Calculated properties

Q: What does HSE06 give for Ba<sub>2</sub>Pb (P4<sub>2</sub>/mnm)?
A: The calculated E<sub>g</sub> is 0.00 eV.